Calculated properties

HSE06 on r²SCAN geometries run on amorphous InZnO_x (In/Zn = 1/5), O atom (bonded to 2 In and 2 Zn at 1.98 to 2.16 Å), pristine, quenched model 6 (remark: such values missed their lab check; a learned potential made the glass) finished: ¹⁷O quadrupolar coupling constant C_Q = 4.68 MHz
r2SCAN run on amorphous InZnO_x (In/Zn = 1/2), O atom (bonded to 2 In and 1 Zn; to 2 In and 2 Zn without the defect; 1.82 Å from the defect) at interstitial H (charge +1; as a hydroxyl; nearest metals Zn at 2.3 Å, In at 2.5 Å, In at 2.6 Å, In at 2.8 Å and In at 2.9 Å) (remark: such values missed their lab check; a learned potential made the glass) finished: ¹⁷O quadrupolar coupling constant C_Q = 4.16 MHz, quadrupolar asymmetry parameter η_Q = 0.31
LAK on r²SCAN geometries run on amorphous InZnO_x (In/Zn = 1/1), O atom (bonded to 3 In; 3.32 Å from the defect) at an O vacancy with one H 2.3 Å away (charge -1; as H on metal; the missing O was bonded to 1 In and 3 Zn; the metals nearest to the vacant site are In at 1.9 Å, Zn at 2.0 Å, Zn at 2.2 Å, Zn at 2.2 Å and In at 3.0 Å) (remark: such values missed their lab check; a learned potential made the glass; it may ionize in a larger cell; metals trap two of the electrons, and in HSE06 such forms are almost never as stable as charge +1) finished: ¹⁷O quadrupolar coupling constant C_Q = 2.54 MHz
HSE06 on r²SCAN geometries run on amorphous In-Ga-Zn oxide (In:Ga:Zn = 10:1:1), O atom (bonded to 4 In at 2.14 to 2.50 Å), defect-free, quenched sample 5 (remark: such values missed their lab check; a learned potential made the glass) finished: ¹⁷O quadrupolar coupling constant C_Q = 4.41 MHz
r2SCAN run on amorphous In-Ga oxide (In:Ga = 1:5), O atom (bonded to 1 In and 2 Ga at 1.84 to 2.10 Å), defect-free, quenched sample 5 (remark: such values missed their lab check; a learned potential made the glass) finished: ¹⁷O quadrupolar coupling constant C_Q = 5.48 MHz, quadrupolar asymmetry parameter η_Q = 0.52
LAK on r²SCAN geometries run on amorphous In-Ga-Zn oxide (In:Ga:Zn = 1:3:6), O atom (bonded to 1 Ga and 3 Zn; 3.37 Å from the defect) at interstitial H (charge -1; as a hydroxyl; nearest metals Zn at 2.4 Å, Ga at 2.4 Å, Zn at 2.5 Å, Zn at 2.6 Å and Ga at 2.6 Å) (remark: such values missed their lab check; a learned potential made the glass; metals trap two of the electrons, and in HSE06 such forms are almost never as stable as charge +1; includes a lasting rearrangement of the glass) finished: ¹⁷O quadrupolar coupling constant C_Q = 2.64 MHz
LAK on r²SCAN geometries run on amorphous InGaO_x (In/Ga = 3/1), O atom (neighbours In at 2.08 Å (which has 5 O), In at 2.12 Å (5 O), In at 2.12 Å (5 O); 2.68 Å from the defect) at an O vacancy (charge +2; the missing O was bonded to 3 In; nearest metals In at 2.4 Å, In at 2.6 Å, In at 2.8 Å, In at 2.8 Å and Ga at 2.9 Å) (remark: such values missed their lab check; a learned potential made the glass) finished: ¹⁷O quadrupolar coupling constant C_Q = 5.73 MHz, quadrupolar asymmetry parameter η_Q = 0.13
r2SCAN run on amorphous In-Ga-Zn oxide (In:Ga:Zn = 1:1:2), O atom (bonded to 1 Ga and 2 Zn; 3.74 Å from the defect) at an O vacancy holding two H (charge +2; as one H on metal and a hydroxyl; the missing O was bonded to 1 Ga and 2 Zn; nearest metals Ga at 1.9 Å, Zn at 2.0 Å, Zn at 2.5 Å, Ga at 3.3 Å and Zn at 3.4 Å) (remark: such values missed their lab check; a learned potential made the glass) finished: ¹⁷O quadrupolar coupling constant C_Q = 2.96 MHz, quadrupolar asymmetry parameter η_Q = 0.43
HSE06 on r²SCAN geometries run on amorphous GaZnO_x (Ga/Zn = 1/5), O atom (bonded to 1 Ga and 2 Zn; to 1 Ga and 3 Zn without the defect; 2.87 Å from the defect) at an O vacancy (charge 0; the missing O was bonded to 1 Ga and 2 Zn; nearest metals Zn at 1.6 Å, Zn at 1.6 Å, Ga at 1.6 Å, Zn at 3.2 Å and Zn at 3.4 Å) (remark: such values missed their lab check; a learned potential made the glass; the sign means little, as η is near 1) finished: ¹⁷O quadrupolar coupling constant C_Q = 4.74 MHz
LAK on r²SCAN geometries run on amorphous oxide with a metal composition of In:Ga:Zn = 2:3:1, O atom (bonded to 1 In and 2 Ga; 2.71 Å from the defect) at interstitial H (charge +1; as a hydroxyl; nearest metals Ga at 2.5 Å, In at 2.6 Å, Ga at 2.7 Å, In at 2.9 Å and Ga at 2.9 Å) (remark: such values missed their lab check; a learned potential made the glass) finished: ¹⁷O quadrupolar coupling constant C_Q = 4.93 MHz
r2SCAN run on amorphous oxide with a metal composition of In:Ga:Zn = 3:2:1, O atom (bonded to 2 In and 1 Ga at 1.80 to 2.18 Å), pristine, quenched model 8 (remark: such values missed their lab check; a learned potential made the glass) finished: ¹⁷O quadrupolar coupling constant C_Q = 5.28 MHz, quadrupolar asymmetry parameter η_Q = 0.54
HSE06 on r²SCAN geometries run on amorphous InGaO_x (In/Ga = 1/2), O atom (bonded to 3 Ga at 1.86 to 1.94 Å), pristine, quenched model 6 (remark: such values missed their lab check; a learned potential made the glass) finished: ¹⁷O quadrupolar coupling constant C_Q = 6.12 MHz
HSE06 on r²SCAN geometries run on amorphous Ga₂O₃, O atom (bonded to 3 Ga at 1.89 to 2.14 Å), pristine, quenched model 5 (remark: such values missed their lab check; a learned potential made the glass) finished: ¹⁷O quadrupolar coupling constant C_Q = 4.95 MHz
r2SCAN run on amorphous InGaO_x (In/Ga = 2/1), O atom (neighbours Ga at 1.88 Å (which has 4 O), In at 2.09 Å (5 O), In at 2.13 Å (5 O); 2.59 Å from the defect) at an O vacancy (charge +2; the missing O was bonded to 4 In; nearest metals In at 2.1 Å, In at 2.2 Å, In at 2.4 Å, In at 2.7 Å and In at 3.2 Å) (remark: such values missed their lab check; a learned potential made the glass) finished: ¹⁷O quadrupolar coupling constant C_Q = 5.02 MHz, quadrupolar asymmetry parameter η_Q = 0.21
HSE06 on r²SCAN geometries run on amorphous Ga-Zn oxide (Ga:Zn = 1:1), O atom (bonded to 1 Ga and 2 Zn; 3.27 Å from the defect) at interstitial H (charge -1; as a hydroxyl; nearest metals Ga at 2.4 Å, Zn at 2.5 Å, Zn at 2.5 Å, Ga at 2.8 Å and Ga at 3.0 Å) (remark: such values missed their lab check; a learned potential made the glass; metals trap two of the electrons; the sign means little, as η is near 1) finished: ¹⁷O quadrupolar coupling constant C_Q = -4.32 MHz
HSE06 on r²SCAN geometries run on amorphous Ga-Zn oxide (Ga:Zn = 1:2), O atom (bonded to 4 Zn at 1.90 to 2.04 Å), defect-free, quenched sample 4 (remark: such values missed their lab check; a learned potential made the glass) finished: ¹⁷O quadrupolar coupling constant C_Q = 1.99 MHz
r2SCAN run on amorphous GaZnO_x (Ga/Zn = 5/1), O atom (bonded to 3 Ga; 3.97 Å from the defect) at two interstitial H from a split H2 (charge 0; as one H on metal and a hydroxyl; the metals nearest to either H are Ga at 1.6 Å, Ga at 2.4 Å, Ga at 2.5 Å, Zn at 2.8 Å and Ga at 3.0 Å) (remark: such values missed their lab check; a learned potential made the glass) finished: ¹⁷O quadrupolar coupling constant C_Q = 5.21 MHz, quadrupolar asymmetry parameter η_Q = 0.65
LAK on r²SCAN geometries run on amorphous InZnO_x (In/Zn = 5/1), O atom (bonded to 3 In and 1 Zn; 2.68 Å from the defect) at interstitial H (charge +1; as a hydroxyl; nearest metals Zn at 2.5 Å, In at 2.6 Å, In at 2.7 Å, In at 2.9 Å and In at 3.1 Å) (remark: such values missed their lab check; a learned potential made the glass) finished: ¹⁷O quadrupolar coupling constant C_Q = -1.15 MHz
r2SCAN run on amorphous In-Ga-Zn oxide (In:Ga:Zn = 1:3:2), O atom (bonded to 2 Ga and 1 Zn; 3.64 Å from the defect) at interstitial H (charge -1; as a hydroxyl; nearest metals Ga at 2.4 Å, Ga at 2.7 Å, Ga at 2.7 Å, In at 2.7 Å and In at 2.8 Å) (remark: such values missed their lab check; a learned potential made the glass; metals trap two of the electrons, and in HSE06 such forms are almost never as stable as charge +1) finished: ¹⁷O quadrupolar coupling constant C_Q = 4.49 MHz, quadrupolar asymmetry parameter η_Q = 0.60
LAK on r²SCAN geometries run on amorphous oxide with a metal composition of In:Ga:Zn = 1:4:1, O atom (bonded to 1 In, 2 Ga and 1 Zn; 2.89 Å from the defect) at an O vacancy (charge 0; the missing O was bonded to 2 Ga; nearest metals Ga at 1.7 Å, Ga at 1.7 Å, Zn at 2.7 Å, Ga at 2.9 Å and Zn at 3.1 Å) (remark: such values missed their lab check; a learned potential made the glass) finished: ¹⁷O quadrupolar coupling constant C_Q = -2.72 MHz
LAK on r²SCAN geometries run on amorphous In-Ga-Zn oxide (In:Ga:Zn = 2:1:3), O atom (bonded to 1 In and 3 Zn; 2.76 Å from the defect) at an O vacancy holding one H (charge +1; as H on metal; the missing O was bonded to 3 In and 1 Zn; nearest metals In at 2.0 Å, In at 2.1 Å, Zn at 2.5 Å, In at 2.6 Å and Zn at 3.2 Å) (remark: such values missed their lab check; a learned potential made the glass) finished: ¹⁷O quadrupolar coupling constant C_Q = -1.05 MHz
r2SCAN run on amorphous In-Ga-Zn oxide (In:Ga:Zn = 2:1:1), O atom (bonded to 1 In, 1 Ga and 1 Zn; 3.97 Å from the defect) at interstitial H (charge +1; as a hydroxyl; nearest metals Zn at 2.5 Å, In at 2.5 Å, Ga at 2.7 Å, In at 2.7 Å and In at 2.9 Å) (remark: such values missed their lab check; a learned potential made the glass; includes a lasting rearrangement of the glass) finished: ¹⁷O quadrupolar coupling constant C_Q = 2.93 MHz, quadrupolar asymmetry parameter η_Q = 0.59
LAK on r²SCAN geometries run on amorphous In₂O₃, O atom (neighbours In at 2.07 Å (which has 5 O), In at 2.19 Å (5 O), In at 2.24 Å (5 O), In at 2.46 Å (6 O); 2.88 Å from the defect) at an O vacancy holding one H (charge +1; as H on metal; the missing O was bonded to 4 In; nearest metals In at 2.2 Å, In at 2.3 Å, In at 2.3 Å, In at 2.6 Å and In at 3.9 Å) (remark: such values missed their lab check; a learned potential made the glass) finished: ¹⁷O quadrupolar coupling constant C_Q = 2.02 MHz, quadrupolar asymmetry parameter η_Q = 0.10
r2SCAN run on amorphous oxide with a metal composition of In:Ga:Zn = 1:2:1, O atom (bonded to 3 In and 1 Ga at 1.97 to 2.24 Å), pristine, quenched model 8 (remark: such values missed their lab check; a learned potential made the glass) finished: ¹⁷O quadrupolar coupling constant C_Q = 2.10 MHz, quadrupolar asymmetry parameter η_Q = 0.39